Simulation summary

intermediate in the aqueous cleavage of the Si-Si bond of Si(SiH3)(OH)2-SiH3 (a cluster model of silicon) by water, 1 further explicit water, in pure water, associative path; at this point: adduct; ωB97M-V/SMD//B3LYP-D4; Si-Si Wiberg bond order (bond to the leaving group): 0.91; intrinsic atomic orbital charge on the central Si: 1.12 e; intrinsic atomic orbital charge on the leaving Si: 0.30 e
the transition state in the aqueous cleavage of the Si-Si bond of SiH2(SiH3)-SiH3 (a cluster model of silicon) by water, 2 further explicit waters, in pure water, direct path with no adduct; at this point: Si-O forms, Si-Si breaks and H transfer; ωB97M-V/SMD//B3LYP-D4; Si-Si Wiberg bond order (bond to the leaving group): 0.37; intrinsic atomic orbital charge on the central Si: 0.70 e; intrinsic atomic orbital charge on the leaving Si: -0.13 e; Si-O Wiberg bond order (forming bond): 0.62
first intermediate in the aqueous cleavage of the Si-Si bond of Si(OH)3-Si(SiH3)2GeH3 (a cluster model of SiGe) by HF2⁻, 3 further explicit waters, etchant at 1 mol/L, associative path; at this point: adduct; ωB97M-V/SMD//B3LYP-D4; Si-Si Wiberg bond order (bond to the leaving group): 0.82; intrinsic atomic orbital charge on the central Si: 1.61 e; intrinsic atomic orbital charge on the leaving Si: -0.24 e; Si-F Wiberg bond order (new bond): 0.45
second transition state in the aqueous oxidation of the Si-Si bond of SiF-Si at a corner of a ten-atom cage cut from silicon and capped with H, as on a (111) face (a cluster model of silicon) by peracetic acid with HF, 3 further explicit waters, etchant at 1 mol/L, its parts already together, multistep oxidation; at this point: Si-O forms, Si-Si breaks, O-O breaks and 2 H transfers; ωB97M-V/SMD//B3LYP-D4; Si-Si Wiberg bond order (bond to the leaving group): 0.78; intrinsic atomic orbital charge on the central Si: 0.78 e; intrinsic atomic orbital charge on the leaving Si: 0.16 e
second transition state in the aqueous oxidation of the Si-Si bond of SiF3-Si(SiH3)2GeH3 (a cluster model of SiGe) by H2O2, 3 further explicit waters, etchant at 1 mol/L, multistep oxidation; at this point: Si-O forms, Si-Si breaks, O-O breaks and H transfer; ωB97M-V/SMD//B3LYP-D4; Si-Si Wiberg bond order (bond to the leaving group): 0.63; intrinsic atomic orbital charge on the central Si: 1.78 e; intrinsic atomic orbital charge on the leaving Si: -0.18 e
INT1 on the aqueous pathway for F⁻ scission of the Si–Si bond of the silicon model cluster SiF3–SiH2F, 3 further explicit waters, etchant at 1 mol/L, associative path; at this point: adduct; ωB97M-V/SMD//B3LYP-D4; Si-Si Wiberg bond order (bond to the leaving group): 0.87; intrinsic atomic orbital charge on the central Si: 1.65 e; intrinsic atomic orbital charge on the leaving Si: 0.79 e
the first intermediate in the aqueous cleavage of the Si-Si bond of SiF3-SiH(SiH3)2 (a cluster model of silicon) by water, 3 further explicit waters, in pure water, associative path; at this point: adduct; ωB97M-V/SMD//B3LYP-D4; Si-Si Wiberg bond order (bond to the leaving group): 0.88; intrinsic atomic orbital charge on the central Si: 1.68 e; intrinsic atomic orbital charge on the leaving Si: -0.09 e; Si-O Wiberg bond order (new bond): 0.56
the first transition state in the aqueous oxidation of the Si-Si bond of Si(SiH3)3-SiH3 (a cluster model of silicon) by H2O2 with NH3, 3 further explicit waters, etchant at 1 mol/L, its parts already together, multistep oxidation; at this point: Si-O forms; ωB97M-V/SMD//B3LYP-D4 (remark: the vibrations don't confirm a saddle); Si-Si Wiberg bond order (bond to the leaving group): 0.97; intrinsic atomic orbital charge on the central Si: -0.17 e; intrinsic atomic orbital charge on the leaving Si: 0.47 e